Simulation summary

Compound & Space group & Theory & Result \\
\hline
rhombohedral RbNpS$_2$ & R-3m & r2SCAN+rVV10 shifted to the HSE06 gap & refractive index at 589 nm (across c) 2.73; refractive index at 589 nm (along c) 2.22 \\
hexagonal V$_4$ZnC$_2$Sb & P-6m2 & r2SCAN meta-GGA & mean Bader basin volume (V) 9.7 Å³; mean Bader basin volume (Zn) 18.6 Å³; mean Bader basin volume (C) 11.4 Å³; mean Bader basin volume (Sb) 22.0 Å³ \\
Ba2Pd6ZnIn & R-3 & r2SCAN meta-GGA & colour CIELAB (L*) 75; colour CIELAB (a*) 1; colour CIELAB (b*) 0.00; colour CIELAB (C*) 1 \\
orthorhombic Mg$_{14}$NbSb & Amm2 & r2SCAN meta-GGA & magnetic moment 0.00 μB per atom \\
cubic Ti$_6$PdGaN$_2$ & Fm-3m & r2SCAN meta-GGA & states at the Fermi level per eV per atom of its element (Ti 3d) 1.18; states at the Fermi level per eV per atom of its element (Pd 4d) 0.36; states at the Fermi level per eV per atom of its element (Ga 4s) 0.003; states at the Fermi level per eV per atom of its element (Ga 4p) 0.058; states at the Fermi level per eV per atom of its element (N 2p) 0.030 \\
monoclinic Ca$_3$Pd$_7$Sb$_4$ & C2/m & r2SCAN meta-GGA & mean Bader charge (Ca) 1.43 e; mean Bader charge (Pd) -0.57 e; mean Bader charge (Sb) -0.07 e \\
trigonal ordered Ba$_{0.5}$Ca$_{0.5}$MgIn & P-3m1 & r2SCAN meta-GGA & bulk modulus 32 GPa \\
tetragonal Sc$_3$Mg$_4$Ag & P4/mmm & r2SCAN meta-GGA & formation energy -0.07 eV per atom \\
orthorhombic Pd$_6$Cu$_5$P & Immm & r2SCAN meta-GGA & plasma frequency 4.64 eV; rms Fermi velocity 6.31 ×10⁵ m/s; resistivity times mean free path 15.0 ×10⁻¹⁶ Ω m²; lowest plasma frequency 4.20 eV; highest plasma frequency 5.15 eV; resistivity times mean free path along best axis 12.2 ×10⁻¹⁶ Ω m² \\
Re4Si7 & Cm & r2SCAN meta-GGA & volume 13.7 Å³ per atom \\
monoclinic TlLa$_2$IO$_8$ & C2/m & r2SCAN + spin-orbit coupling & valence spin splitting 0.00 meV; valence spin splitting coefficient α 0.00 eV Å; conduction spin splitting 0.00 meV; conduction spin splitting coefficient α 0.00 eV Å \\
tetragonal Sc$_3$Ge & P4$_2$/n & r2SCAN meta-GGA & magnetic moment 0.37 μB per atom \\